Simulation summary

formula, symmetry, case, theory, remark, result
β-Si3N4(0001) with 6.0 NH2/nm² and 6.0 NH/nm², -, "band of the Hf-N stretch of NH bonded to Hf and N (mixed with the rock of NH2 bonded to Hf and Si; one mode per cell) at the reacting site after the step N-HfCl3* + N2H4 → N-HfCl2(NHNH2)* + HCl (earlier: HfCl4 binds at N-H and loses Cl as HCl), 1.5 nm² per periodic cell", r2SCAN+rVV10, "the product may have lower forms; less sure, as it couples to atoms that were held", contribution of the assigned motion to the band 42 %
single Pt atom adsorbed on monolayer MoSe2, -, -, transition-state theory on HSE06//r2SCAN+rVV10 with r2SCAN+rVV10's prefactor, the same calculation in r2SCAN+rVV10 missed its lab check on barriers, hopping rate per path in the easiest direction at 25 °C 87 s⁻¹; hopping rate per path in the easiest direction at 100 °C 13000 s⁻¹; hopping rate per path in the easiest direction at 250 °C 3.6e+06 s⁻¹; hopping rate per path in the easiest direction at 400 °C 8.4e+07 s⁻¹
AlI on Al/Co-terminated CoAl(110) with 5.5 preadsorbed P atoms/nm², -, slab cell with a surface area of 0.91 nm², RPBE//rev-vdW-DF2, the same calculation in rev-vdW-DF2 missed its lab check on clean surfaces; the program warned about an electronic state, adsorption energy ΔE_ads (exothermic negative) -2.44 eV; ΔE_ads relative to the clean surface (positive = weaker adsorption) 0.23 eV
a-In-Zn-O (cation ratio In:Zn = 5:1), -, "O atom (neighbours Zn at 1.89 Å (which has 4 O), In at 2.06 Å (5 O), In at 2.16 Å (4 O), In at 2.45 Å (6 O); 2.31 Å from the defect) at an O vacancy holding one H (charge +1; as H on metal; the missing O was bonded to 3 In; nearest metals In at 2.1 Å, In at 2.3 Å, In at 2.4 Å, Zn at 3.1 Å and In at 3.8 Å)", HSE06 ΔSCF on r2SCAN geometries, "not checked against measurements; a learned potential made the glass; without the cell's charged background, about 0.2 eV higher per unit of positive charge", XPS chemical shift ΔE_b of the O 1s level relative to its mean in the defect-free film 0.72 eV
Ag at the coincidence interface of Ru(0001) with Ti-terminated TiN(111), -, "one solute atom per 1.01 nm², matched at 16:13 surface cells, rotated by 13.9°, TiN strained by 0.3% and 0.3%", DFT (r2SCAN), "not checked against measurements; an idealized interface, with no sites tried inside the TiN; the conductor would break within itself first", free-surface segregation energy of a solute from a substitutional site in bulk Ru to the Ru fracture surface (negative if bound) -1.93 eV
GaN (gallium(III) nitride), -, "Al-on-Ga substitution neighboring a Ga monovacancy (Al_{Ga}–V_{Ga}), charge -2, C1 symmetry, further mode above the host's phonon bands: the 3rd highest of 4, largest on an N with 3 Ga as neighbours", DFT (r2SCAN), -, harmonic wavenumber 768 cm-1
Fe, Im-3m, "in shear on (110) along [001], other stresses relaxed", DFT (PBEsol), -, stiffness of the softest long-wavelength acoustic mode at a shear strain of 14% 38.8 GPa; stiffness of the softest long-wavelength acoustic mode at a shear strain of 21% 8.4 GPa
monoclinic hafnium dioxide, -, "Sc-on-Hf substitution neighboring an O monovacancy (Sc_{Hf}–V_{O}), at the O site with 4 Hf neighbors (average distance 2.20 Å), spin moment 0 μB in the -1 charge state and 1 μB in the -2 charge state", hybrid DFT (HSE06), the pair isn't bound at some charges, configuration coordinate displacement ΔQ for the -1/-2 transition 2.12 amu^½ Å; ΔR_max between charge states -1 and -2 0.09 angstrom
TaN (tantalum mononitride), P-62m, "W diffusing by the vacancy mechanism, on the Ta sublattice, in a pair with one Ta vacancy", DFT (r2SCAN), -, "Bader charge on W in the most stable configuration 0.88 e; m_W, lowest-energy state 0 μ_B; ground-state relaxation volume -5.1 Å³; minimum W-N distance in the ground state 1.98 angstrom"
the gas-phase protolysis WOFI3 + HI → WOI4 + HF, -, -, ωB97M-V//ωB97X-D3(BJ), this method missed its lab check on transition metals' reaction enthalpies, ΔH of reaction at 298 K 33.0 kJ/mol; ΔG of reaction at 100 °C and 1 bar 39.8 kJ/mol; ΔG of reaction at 200 °C and 1 bar 42.1 kJ/mol; ΔG of reaction at 300 °C and 1 bar 44.5 kJ/mol; ΔG of reaction at 400 °C and 1 bar 47.0 kJ/mol
HfS2 (hafnium disulphide), P-3m1, "1T, (0001)[2-1-10] shear, other stresses relaxed", r2SCAN+rVV10, "not checked against measurements; the indices depend on the axes' setting, which may be turned 180° about c from the usual one", engineering shear strain γ_m corresponding to the stress maximum 8.4 %
bilayer of α-In2Se3-type Al2Se3 (fourfold side down) on α-In2Se3-type Al2Se3 (fourfold side up) in AcBbA CbBaC stacking, -, "registry given bottom first, anions in caps", r2SCAN+rVV10, not checked against measurements, energy relative to AcBbA BaAcB stacking -0.69 meV per unit cell; d_int (distance between the layers' facing atomic planes) 3.360 angstrom; interlayer shear frequency ω_S in the rigid-layer model 13.0 cm-1; LB mode frequency (rigid-layer approximation) 24.8 cm-1
vacuum-separated Hf0.5Zr0.5O2 (-111) slab containing 6 cation layers and constructed from the monoclinic structure (space group P21/c), -, "Hf and Zr in alternate planes, bare, doped with 1 Ge for Hf per 44 Å² cell, dopants in the second cation layer", r2SCAN+rVV10, not checked against measurements, "average change in bond vectors upon doping, cation layer 1 counted from the surface near the dopants 0.12 angstrom; average change in bond vectors upon doping, cation layer 2 counted from the surface near the dopants 0.23 angstrom; average change in bond vectors upon doping, cation layer 3 counted from the surface near the dopants 0.11 angstrom; average change in bond vectors upon doping, cation layer 4 counted from the surface near the dopants 0.05 angstrom; average change in bond vectors upon doping, cation layer 5 counted from the surface near the dopants 0.02 angstrom; average change in bond vectors upon doping, cation layer 6 counted from the surface near the dopants 0.01 angstrom"
metal-insulator-metal stack of monoclinic (010) ZrO2 with (001) TiN electrodes, -, added Al atom (bonded to 5 O at 1.82 to 2.10 Å and 1 N at 2.32 Å; 2.4 Å into the monoclinic ZrO2(010) from the electrode's outer plane) at Al on Zr's site (2.4 Å into the monoclinic ZrO2(010) from the electrode's outer plane) in a stack, DFT (r2SCAN), "one small model of the interface; the stack has a lower, rebuilt form; includes a wider rearrangement of the stack; the stack's own moments are left out", Bader atomic charge Q_B(Al) in the electronic ground state 2.60 e; occupancy gain of the atom carrying the core hole (states within about ±1 eV of E_F) 0.03
"capacitor stack at 0 V (film: wurtzite Al0.75Y0.25N (0001), both electrodes: Zr (0001))", -, "monodomain ordered-alloy slab of 8 cation planes, minority cations forming zigzag chains, hcp Zr strained to be commensurate with the slab", RPBE on r2SCAN+rVV10 geometries, "the same calculation in r2SCAN+rVV10 missed its lab check; an interface reacted; a band edge is near the Fermi level in r2SCAN+rVV10, so carriers may spill into the film; includes any change in the interface's bonding", Φ_n(P away from electrode) − Φ_n(P toward electrode) -1.12 eV
amorphous InGaZnO_x (In/Ga/Zn molar ratio 1/2/1), -, "O atom (neighbours Ga at 1.87 Å (which has 4 O), Zn at 1.92 Å (4 O), Zn at 1.97 Å (4 O), Zn at 2.06 Å (4 O)), pristine structure from quench run 7", DFT (r2SCAN), not checked against measurements; a learned potential made the glass, "O 1s binding energy shift without final-state effects, relative to the O average in the defect-free film 0.83 eV"
(101)-oriented α-cristobalite SiO2 with a single-silanol surface concentration of 4.9 × 10¹⁴ cm⁻², -, "C atom (in C9H23HfN2O; bonded to 3 H and N; 3.0 Å above the adsorbate-free surface's top heavy atom) of the adsorbed product of the step O-Hf(NEtMe)3* + iPrOH → O-Hf(NEtMe)2(OiPr)* + HNEtMe (earlier: Hf(NEtMe)4 binds at O-H and loses NEtMe as HNEtMe), coverage 0.61 × 10¹⁴ cm⁻²", PBEsol ΔSCF on r2SCAN+rVV10 geometries, not checked against measurements; the product may have lower forms, "core-level C 1s binding-energy shift relative to C bonded to 3 H and N in gaseous Hf(NEtMe)4, a mean over 4 such atoms 0.21 eV"
CH3CH2OH adsorbed on Mo(110) precovered with 8.9 Cl per nm², -, 1.12 nm² cell, rev-vdW-DF2, -, maximum C-H bond length within the adsorbate 1.11 angstrom; intra-adsorbate C–C bond length 1.52 angstrom; internal C-O bond length of the adsorbate 1.43 angstrom; internal O-H bond length of the adsorbate 0.97 angstrom
sapphire (aluminium oxide), -, "Y-on-Al substitution neighboring a Zn-on-Al substitution (Y_{Al}–Zn_{Al}), charge +1, spin 1, about C1 symmetry, nucleus: Zn with 4 O at 1.87 to 2.05 Å, part of the defect, 2.51 Å from the atom with the most spin", PBEsol on HSE06 geometries, -, eQV_zz/h (⁶⁷Zn) 31.6 MHz; site spin magnetisation (Voronoi-cell integration) 0.057 electrons
a-In-Ga-O (cation ratio In:Ga = 3:1), -, "O atom (bonded to 2 In and 1 Ga; 3.75 Å from the defect) at interstitial H (charge -1; as a hydroxyl; nearest metals In at 2.4 Å, Ga at 2.6 Å, In at 2.6 Å, In at 2.7 Å and In at 2.8 Å)", LAK on r2SCAN geometries, "such values missed their lab check; a learned potential made the glass; it may ionize in a larger cell; metals trap two of the electrons, and in HSE06 such forms are almost never as stable as charge +1", ¹⁷O C_Q 5.75 MHz
4H-carborundum, -, "As-on-Si substitution neighboring a S-on-C substitution (As_{Si}–S_{C}), 4H polytype, charge +1, on the Si site with 4 C at 1.89 to 1.90 Å and the C site with 4 Si at 1.88 to 1.90 Å, atom: As with 3 C at 1.92 Å, 3 Si at 2.51 to 2.52 Å and 1 S at 2.67 Å, part of the defect", r2SCAN ΔSCF, such values missed their lab check, As 3d core-level binding energy shift relative to substitutional As on the Si site in charge state +1 -1.55 eV; initial-state As 3d binding-energy shift with respect to the As_Si defect with charge +1 -1.38 eV; final-state screening term in ΔE_B(As 3d) relative to As_Si(q = +1) -0.17 eV
individual Pt atom on an uncovered NiAl(110) substrate, -, -, RPBE, the same calculation in r2SCAN+rVV10 missed its lab check on barriers, "ΔE_hop, easy direction 0.451 eV"
bare W(110), -, "ordered monolayer of the phosphonic acid C7H9O3P (R-PO(OH)2 → RPO3H* + ½ H2, R = benzyl), 4.72 molecules per nm², 2 per cell", r2SCAN+rVV10 on rev-vdW-DF2 geometries, not checked against measurements, energy change per molecule on reaction of the gas with the uncoated surface (negative if energy is released) -3.24 eV; work function of the surface without the monolayer 5.01 eV
•Ge≡Ge3 defect near the GeO2/Ge(001) interface, -, "1.5 Å into the Ge from interface 2, total charge 0, reaction: Ge• + NH3 → Ge-NH2 + H", r2SCAN + transition-state theory with a kT/h prefactor, "one path at one site in one model; the bonds that change differ from those named; the released atom ends up bonded, not free; not checked against measurements", "order of magnitude, log10(k/s⁻¹), of the forward rate with zero-point vibrational energy correction at 125 °C -1.9; order of magnitude, log10(k/s⁻¹), of the forward rate with zero-point vibrational energy correction at 400 °C 4.4"